Simulation summary

crystal & space group & system & theory & remark & calculated Eg [eV] \\
\hline
monoclinic SnSi2O6 & C2, monoclinic & - & PBE+U & - & 3.24 \\
hexagonal HfSiC2 & P63mc, hexagonal & - & r²SCAN & - & 1.36 \\
tetragonal Cu8O3S & P-42m, tetragonal & +2% uniaxial deformation along [110] & GGA-PBEsol & - & 0.63 \\
GeSb2Se4 & - & free-standing 2D crystal & LDA & doubtful: the gap is so narrow that the bands may be crossed or inverted & 0.02 \\
Sr2HfZrO6 & I4/m & - & vdW-DF & - & 3.74 \\
HfC & P63mc & - & PBEsol0 & - & 0.00 \\
rhombohedral SrFe2HfO6 & R3, rhombohedral & ε_biax = +2% in the (0001) plane & GGA-PBE & - & 0.95 \\
tetragonal Pb2TiMnO6 & P4/mmm, tetragonal & - & LDA & - & 0.00 \\